S on the Ru sublattice at the Σ7 (321)[1̄11] symmetric tilt GB of CsCl-ordered RuAl, area per solute atom of 1.00 nm²
functional: r2SCAN meta-GGA
remark: not checked against measurements
minimum segregation energy over all sites, relative to a substitutional site in bulk RuAl (negative if bound): -1.43 eV